DFT results

Within TASK on r2SCAN geometries, P-4m2 Si3Ge with 7.5×10²⁰ O atoms/cm³ occupying 2.08% of the Si positions (ordered alloy, periodic array of neutral dopants, site beside 2 Si and 2 Ge, at the undoped r2SCAN lattice, site symmetry mm2, no spin-orbit coupling) (remark: not checked against measurements; one dopant per cell can't show mixed charge states) is found to have a no. of free carriers per dopant (host conduction or valence band) of 0.00.
GaAs (F-43m) with 6.25% of the Ga atoms replaced by Tl (1.4×10²¹ cm⁻³) (periodic array of neutral dopants, at the undoped r2SCAN lattice, no spin-orbit coupling) was studied in TASK on r2SCAN geometries (remark: not checked against measurements), where its no. of free carriers per dopant (host conduction or valence band) equals 0.00.